Simulation summary

| Crystal | Symmetry | Functional | 300 K nanowire resistivity for a square cross section 8 nm on a side [uOhm cm] |
|---|---|---|---|
| VRuOsGa | F-43m | DFT-PBEsol | 52.3 |
| Ca2Pd3Zn | R-3m | DFT-PBEsol | 22.0 |
| NaIr₂Si₂ | I4/mmm | DFT-PBEsol | 43.8 |
| LaInBi₂ | Cmcm | DFT-PBEsol | 50.0 |
| BaLaOs₂N₄ | P4/mmm | DFT-PBEsol | 9.3 |
| NiZnAs | F-43m | DFT-PBEsol | 22.4 |
| Sc2OsZn | Fm-3m | DFT-PBEsol | 27.4 |
| SrGa₂Al₂ | I4/mmm | DFT-PBEsol | 34.5 |
| cubic Laves phase NaPt₂ | - | DFT-PBEsol | 30.2 |
| Y3CS2 | P-3m1 | DFT-PBEsol | 47.0 |
| ThSbAs | P4/nmm | DFT-PBEsol | 38.7 |
| LiCoSi₄ | I4/mcm | DFT-PBEsol | 13.9 |
| CaRhGeH | P4/nmm | DFT-PBEsol | 35.1 |
| rock-salt ScP | Fm-3m | DFT-PBEsol | 42.8 |
| Zr₃OsGa₅ | P-62m | DFT-PBEsol | 66.6 |
| Pd2AuIn | I4/mmm | DFT-PBEsol | 14.3 |
| RhCuGaAl | Cmme | DFT-PBEsol | 52.6 |
| Sc₂PI₂ | P-3m1 | DFT-PBEsol | 34.0 |
| KZn₂Sb₂ | I4/mmm | DFT-PBEsol | 35.8 |
| Zr₂Rh | I4/mcm | DFT-PBEsol | 120.0 |
| antiperovskite Sc₃InN | Pm-3m | DFT-PBEsol | 44.4 |
| MgPdBi | F-43m | DFT-PBEsol | 22.6 |
| MgMo₃N₄ | R-3m | DFT-PBEsol | 23.6 |
| Zr6RuTe2 | P-62m | DFT-PBEsol | 30.6 |
| Ti₂NbGaB₄ | P3m1 | DFT-PBEsol | 46.7 |
| Nb₂BAs | P6₃/mmc | DFT-PBEsol | 26.8 |
| Lu₂PtZn | Fm-3m | DFT-PBEsol | 38.3 |
| YNiAl₂ | Cmcm | DFT-PBEsol | 24.4 |
| HfSi | Cmcm | DFT-PBEsol | 33.1 |
| LaCu2Al3 | P6/mmm | DFT-PBEsol | 33.5 |
| epsilon-zirconium dihydride | - | DFT-PBEsol | 33.1 |
| VGaAl₂ | I4/mmm | DFT-PBEsol | 88.4 |